First-principles data

Crystal & Functional & Static dielectric constant \\
\hline
SbSe glass (atomic ratio Sb:Se = 25:75) & r²SCAN & 15.257 \\